{"compound": "CdSiN₂", "space_group": "No. 26", "system": "(010) slab", "method": "the study of adsorption in HSE06 (starting from r2SCAN's structures)", "E_ads of CO (HSE06) [eV]": -0.73}
{"compound": "Ni₅Ir₃", "space_group": "No. 65", "method": "r2SCAN meta-GGA", "density [g/cm3]": 15.05, "signed distance to the hull of all other phases (positive above) [meV/atom]": 67, "cohesive energy E_c [eV per atom]": 5.53, "density of states at the Fermi level [per eV per atom]": 1.30}